{"compound": "rhombohedral Al3 Hf2 Ir1", "space_group": "#166", "method": "SCAN", "formation energy [eV/atom]": -0.82}
{"compound": "monoclinic Al1 As1 Ga1 In2 Sb3", "space_group": "#8", "method": "r2SCAN+SOC", "remark": "doubtful: it includes the strain energy of another functional's geometry", "energy of mixing from Ga3AlAsSb3 and In3AlAsSb3 in the Cm structure [meV/atom]": -4.138}
{"compound": "orthorhombic Hg1 Mg3 Te4", "space_group": "#38", "system": "uniaxially strained by -1% along [001]", "method": "v2-sregTM", "calculated smallest direct gap [eV]": 1.235}
{"compound": "rhombohedral calcium zirconium oxide", "space_group": "#161", "method": "r2SCANh", "calculated band gap [eV]": 5.91}
{"compound": "orthorhombic rhodium monophosphide", "space_group": "#62", "system": "in the CoP lattice", "method": "DFT (PBEsol)", "density of states within about 0.2 eV of the Fermi level [states/eV per atom]": 0.286}
{"compound": "tetragonal Nb1 Sn1 Ta1", "space_group": "#107", "method": "DFT (PBEsol)", "lowest optical phonon at the zone centre (negative if imaginary) [cm⁻¹]": 152.5, "resistivity from phonons at 300 K (in the basal plane) [μΩ cm]": 23.98, "resistivity from phonons at 300 K (along c) [μΩ cm]": 18.59, "electron-phonon coupling constant λ": 0.307, "electrons' mean free path at 300 K [nm]": 7.818}
{"compound": "orthorhombic Cs2 P2 Si1", "space_group": "#72", "method": "DFT (PBEsol)", "remark": "without LO-TO splitting", "highest zone-center phonon [cm-1]": 471}
{"compound": "tetragonal Ca2 Pd1 Pt1", "space_group": "#123", "method": "HSE12s", "calculated band gap [eV]": 0.00}
{"compound": "CaTiN2", "space_group": "I-42d", "system": "on the lattice of CaSnN2", "method": "HSE06+BSE", "binding energy of the lowest direct exciton [eV]": 0.454, "energy of the lowest bright exciton [eV]": 3.208, "refractive index at 589 nm with excitons": 2.846}
{"compound": "orthorhombic Cu1 Hf1 Ni1 Rh1", "space_group": "#47", "system": "+1.6% (001) biaxial strain, out-of-plane dimension fixed", "method": "PET-OMat-S (machine-learned potential)", "remark": "without LO-TO splitting", "highest zone-center phonon [cm-1]": 216}
{"compound": "cubic Ca1 La1 Zn2", "space_group": "#225", "method": "OFR2", "formation energy [eV/atom]": -0.30}
{"compound": "monoclinic Ga1 K1 S1 Se1", "space_group": "#12", "method": "r2SCAN+rVV10", "remark": "without LO-TO splitting", "highest zone-center phonon [cm-1]": 341}
{"compound": "tetragonal H5 Ir1 Sr2", "space_group": "#107", "method": "mBEEF", "volume [Å³/atom]": 14.2}
{"compound": "orthorhombic Ge5 Si3", "space_group": "#38", "method": "HSE06 hybrid DFT", "calculated band gap [eV]": 0.82}
{"compound": "monoclinic Ba2 La1 O6 Ta1", "space_group": "#12", "method": "ωB97X", "calculated smallest direct gap [eV]": 10.32}
{"compound": "triclinic As1 Ga4 In2 N1 P4", "space_group": "#1", "system": "under biaxial strain of -1% in the (100) plane", "method": "HSE06 hybrid DFT", "volume [Å³/atom]": 20.3}
{"compound": "tetragonal Al1 In2 Ir3", "space_group": "#123", "system": "+3.6% (001) biaxial strain, out-of-plane dimension fixed", "method": "HSE06 hybrid DFT", "remark": "without LO-TO splitting", "highest zone-center phonon [cm-1]": 332}
{"compound": "orthorhombic Mg1 O4 Y2", "space_group": "#64", "method": "r2SCAN meta-GGA", "remark": "doubtful", "hole mass (harmonic mean over directions) [m_e]": 1.764}
{"compound": "monoclinic In1 Lu1 Nb2 O8", "space_group": "#8", "method": "r2SCAN+D3(BJ)-ATM", "hole mass (harmonic mean over directions) [m_e]": 3.304}
{"compound": "KAlO2", "space_group": "P63/mmc", "method": "DFT (PBEsol)", "static dielectric constant": 9.4}
{"compound": "tetragonal Cd2 Ge1 S4", "space_group": "#82", "system": "in the Cd2GeSe4 lattice", "method": "HSE06 hybrid DFT", "calculated band gap [eV]": 2.41}
{"compound": "monoclinic Ag1 Cl3 Pb1", "space_group": "#6", "method": "DFT (PBEsol)", "shear modulus (Hill average) [GPa]": 3.85, "Young's modulus (Hill average) [GPa]": 10.78, "Poisson's ratio (Hill average)": 0.399, "longitudinal speed of sound in a polycrystal [km/s]": 2.262, "transverse speed of sound in a polycrystal [km/s]": 0.929}
{"compound": "trigonal C1 N1 Ta1 V1", "space_group": "#157", "method": "PET-OMat-S (machine-learned potential)", "volume [Å³/atom]": 10.8}
{"compound": "MgVFe4", "space_group": "F-43m", "method": "PET-OMat-S (machine-learned potential)", "remark": "without LO-TO splitting", "highest zone-center phonon [cm-1]": 369}